First-principles data

formula; symmetry; system; theory; volume [Å³ per atom]
RbTaF₃; Pm3̄m; (001) in-plane biaxial strain of -0.75%; GGA-PBEsol; 16
Sn3PbSe2Te2; Fmm2; -; r²SCAN; 31
ordered TiNiCuIn₀.₅Al₀.₅; P4̄m2; -; r²SCAN; 14
MgSc₂GeO₆; P3̄m1; (0001) in-plane biaxial strain of +0.8%; LDA+SOC; 11